First-principles data

Task: estimate the EAM (force field) result for cubic CuZr in Pm$\bar{3}$m (biaxially strained by +1.5% in the (001) plane, cell otherwise fixed).
Answer: strain energy E$_{s}$ 5.101 meV/atom and average of the two in-plane principal stresses (tension taken as positive) 3.167 GPa